| Compound | Case | Functional | Remark | Result |
|---|---|---|---|---|
| reaction cymene* + O* → cyclo[C(C(CH3)2)CHCHC(CH3)CHCH]* + OH* on Ru(10-11) | cymene: p-cymene | r2SCAN+rVV10//rev-vdW-DF2 | not checked against measurements | ΔrE for separately adsorbed species -0.03 eV |
| AlH3* → AlH2* + H* step on the Al-terminated γ-TiAl(110) slab | - | RPBE//rev-vdW-DF2 | this method puts whole depositions too far uphill | ΔrE for separately adsorbed species -0.43 eV |
| W(110) with 8.0×10¹⁴ cm⁻² F adsorbed on the terrace | etch step *WF3 + *F → WF4(g) (the W is an adatom, and takes F from the terrace), surface area of 1.13 nm² per cell | rev-vdW-DF2//r2SCAN+rVV10 | not checked against measurements; a structure isn't fully relaxed | energy change of reaction through to fully separated products 4.06 eV; desorption energy of the volatile product 3.93 eV |
| the reaction C6H6* → cyclo[CCHCHCHCHCH]* + H* on Mo(110) | - | r2SCAN+rVV10//rev-vdW-DF2 | not checked against measurements | ΔrE for separately adsorbed species 0.07 eV |
| reaction NbCp2* → Nb(cyclo[CCHCHCHCH])(Cp)* + H* on Si-terminated NbSi2(10-12) | - | r2SCAN+rVV10//rev-vdW-DF2 | this method puts whole depositions too far uphill | ΔrE for separately adsorbed species -0.79 eV |
| the reaction Al(N(CH3)2)2(Me-amd)* → Al(N(CH3)2)2* + Me-amd* on Al/Rh-terminated RhAl(110) | Me-amd: N,N'-dimethylacetamidinate | optB88-vdW//rev-vdW-DF2 | this method puts whole depositions too far uphill | ΔrE for separately adsorbed species 0.00 eV |
| HF dissociation step (HF* → F* + H*) on IrSi(011) with Si termination in the b < a < c setting | - | r2SCAN+rVV10//rev-vdW-DF2 | not checked against measurements | ΔrE for separately adsorbed species -1.96 eV |
| elementary step HCN* + * → CN* + H* on tetragonal WSi2(112) with Si termination | - | RPBE//rev-vdW-DF2 | not checked against measurements; the surface itself rearranges | ΔrE for separately adsorbed species -0.43 eV |
| bond scission in CH2OH* giving CH2* and OH* on C49-TiSi2(021) terminated by Si atoms (lattice constants a < c < b) | - | r2SCAN+rVV10//rev-vdW-DF2 | not checked against measurements | ΔrE for separately adsorbed species -1.33 eV |
| CH4(ad) → CH3(ad) + H(ad) on β-Mo2N(001) (Mo/N-terminated) | - | RPBE//rev-vdW-DF2 | not checked against measurements | ΔrE for separately adsorbed species 0.25 eV |
| Ir(acac)2* + H* → Ir(acac)* + Hacac* on Ir(111) | Hacac: acetylacetone (enol), acac: acetylacetonate | optB88-vdW//rev-vdW-DF2 | this method puts whole depositions too far uphill | ΔrE for separately adsorbed species 0.15 eV |
| bare Co(0001) | reaction CoCp2 → C10H9Co* + H* (by C-H scission; CoCp2 = bis(cyclopentadienyl)cobalt) at a full inhibitor layer of aniline (bound by aniline → C6H6N* + ½ H2; 2.0 per nm²), 1.47 nm² cell | rev-vdW-DF2//r2SCAN+rVV10 | not checked against measurements; its electronic state is in doubt; the inhibitors move aside, over an unknown barrier | reaction energy from the separated reactants to the adsorbed products -1.02 eV |
| clean TiN(100) | reaction [CHO2]* + MoO2Cl2 → Cl* + [CHO2]MoO2Cl* at a full inhibitor layer of HCOOH (bound by HCOOH → CHO2* + ½ H2; 5.6 per nm²), A = 1.78 nm² per cell | optB88-vdW//r2SCAN+rVV10 | not checked against measurements; in the adsorbed product the ligand only bridges to the surface | reaction energy from the separated reactants to the adsorbed products -0.23 eV |
| amorphous GeO2 | reaction Ge-O + H2O → Ge-OH + H-O of one molecule with one Ge-O bond, mean over 3 typical bonds | rev-vdW-DF2 on r2SCAN+rVV10 geometries | the same calculation in r2SCAN+rVV10 missed its lab check on reaction energies; a learned potential made the glass; at some sites the attacked bond doesn't fully break | net reaction energy E_rxn (reference: molecule in vacuum and empty glass matrix, negative values favorable) 0.18 eV |
| amorphous Si3N4 with 4.3 NH2 and 4.3 NH per nm² | reaction C5H9O2* + H2 → tBuCOOH + H* at a full inhibitor layer of pivalic acid (bound by tBuCOOH + NH2* → C5H9O2* + NH3; 3.4 per nm²), 1.16 nm² cell | optB88-vdW//r2SCAN+rVV10 | r2SCAN+rVV10 missed its lab check on layers' densities and losses; its edge-sharing tetrahedra may be unusually reactive; one patch of a glass that a learned potential made; the slab has a lower form | reaction energy from the separated reactants to the adsorbed products 0.16 eV; reaction energy between isolated reactants and isolated products 1.32 eV; E_des of the gaseous product 1.17 eV |
| splitting of SiH3SiH2SiH2* into SiH2SiH2* + SiH3* on the mixed cobalt/silicon-terminated CoSi(100) surface | - | optB88-vdW//rev-vdW-DF2 | not checked against measurements; an adsorbate has partly split | ΔrE for separately adsorbed species 0.09 eV |